Calculations on ordered MgSe0.125Te0.875 (Pmm2, No. 25) with GGA-PBEsol yield an electron effective mass of 0.18 m_0.

Calculations on C2H6Cd (P2_1/c, No. 14) (keeping the C2H6Zn lattice) with r2SCAN+D3(BJ) yield an electron effective mass of 1.98 m_0.

With WC, we obtain for Mg2PbSnSe2Te2 (P3m1, No. 156) (biaxial ε∥ = -3%, (0001) plane) an electron effective mass of 0.38 m_0.

Calculations on MoSrS4 (I4_1/amd, No. 141) with TASK yield an electron effective mass of 0.73 m_0.

Calculations on ZrHgF6 (P-31c, No. 163) with GGA-PBEsol yield an electron effective mass of 0.79 m_0.

With r²SCAN, we obtain for Cs2HAuCl6 (I4/mmm) an electron effective mass of 1.61 m_0.

With LDA, we obtain for Ba2AsTaO6 (Fm-3m, No. 225) (remark: doubtful) an electron effective mass of 0.72 m_0.

With HSE, we obtain for LiNbO3-type zinc tin trioxide (R3c, No. 161) (biaxial ε∥ = +0.75%, (11-20) plane) an electron effective mass of 0.23 m_0.

Calculations on In5ScCu2P4S4 (I-42m, No. 121) with GGA-PBEsol yield an electron effective mass of 0.16 m_0.

Calculations on Ba2ScNbO6 (Amm2) (-4.5% biaxial strain in the (010) plane) with WC yield an electron effective mass of 0.82 m_0.

Calculations on HfBi2PbO6 (R3, No. 146) with r²SCAN yield an electron effective mass of 0.84 m_0.

With r²SCAN, we obtain for triclinic magnesium pyrovanadate (remark: doubtful) an electron effective mass of 6.30 m_0.

With HSE, we obtain for FeCuBr2I2 (P1, No. 1) (biaxial ε∥ = -1%, (001) plane) (remark: doubtful) an electron effective mass of 6.85 m_0.

With GGA-PBEsol, we obtain for LiGaO2 (R-3m) an electron effective mass of 0.33 m_0.

With TASK, we obtain for NbTaLa2O8 (C2, No. 5) (biaxial ε∥ = -1.6%, (100) plane) an electron effective mass of 3.25 m_0.

Calculations on SnPd2Lu2Li2Si (R3m, No. 160) with GGA-PBEsol yield an electron effective mass of 0.45 m_0.

With r²SCAN, we obtain for Zr2Lu2S7 (Fd-3m, No. 227) an electron effective mass of 0.36 m_0.

Calculations on PbTlIBr2 (Cmc2_1, No. 36) (keeping the CsPbIBr2 lattice) with optPBE-vdW (remark: doubtful) yield an electron effective mass of 0.48 m_0.

With r2SCAN+D3(BJ), we obtain for C14H14N4O4 (P-1) (+3% biaxial strain in the (001) plane) (remark: doubtful) an electron effective mass of 3.05 m_0.

With HSE06+D3(BJ), we obtain for C4H3Cl2NS (P21/c) (at 6 GPa) an electron effective mass of 1.12 m_0.

Calculations on magnesium titanium trioxide (P4mm, No. 99) with rev-vdW-DF2 (remark: doubtful) yield an electron effective mass of 1.01 m_0.

With PBEsol+D3, we obtain for cyclodecasulfur (elemental sulfur) an electron effective mass of 0.67 m_0.

With GGA-PBEsol, we obtain for NiKSbBr2Cl4 (C2, No. 5) (remark: doubtful) an electron effective mass of 3.63 m_0.

Calculations on Al2RuTi (F-43m, No. 216) (biaxial ε∥ = +1.5%, (111) plane) with MVS yield an electron effective mass of 0.47 m_0.